DFT results

orthorhombic ScNbPt2Sn2 intermetallic (space group No. 31) by DFT-r2SCAN → atomic volume 21 Å3/atom